Calculated properties

## Cd2TeS in R3m
HSE06 with spin–orbit coupling results
undoped electrical conductivity over relaxation time along the a axis at 300 K: 1.2e-05 ×10¹⁸ per Ω m s
undoped electrical conductivity over relaxation time along the a axis at 600 K: 0.010 ×10¹⁸ per Ω m s
undoped electrical conductivity over relaxation time along the a axis at 900 K: 0.12 ×10¹⁸ per Ω m s
c-axis electrical conductivity per relaxation time σ/τ of the undoped material at 300 K: 7.4e-06 ×10¹⁸ per Ω m s
c-axis electrical conductivity per relaxation time σ/τ of the undoped material at 600 K: 0.0066 ×10¹⁸ per Ω m s
c-axis electrical conductivity per relaxation time σ/τ of the undoped material at 900 K: 0.082 ×10¹⁸ per Ω m s

## NaLi3GeO4 in I41/a, at 300 K
r²SCAN results
frequency below which phonons contribute 50% of κ_L: 50 cm⁻¹
frequency below which phonons contribute 90% of κ_L: 127 cm⁻¹

## C7Y4 in P2_1/c
r²SCAN results
first moment of the normalized phonon density of states: 451 cm⁻¹
Debye temperature from the mean lattice vibrational frequency: 866 K
max. phononic bandgap width: 503 cm⁻¹
zero-point energy: 83.9 meV atom⁻¹
gravimetric heat capacity at constant volume (298 K): 0.448 kJ/(kg K)

## GeO5SrTi in C2/c
HSE06 results
electronic contribution to the dielectric constant: 3.99
n: 2.00
linear birefringence: 0.185
reflectivity below the band gap: 0.111
electronic polarizability: 12.2 Å³ per formula unit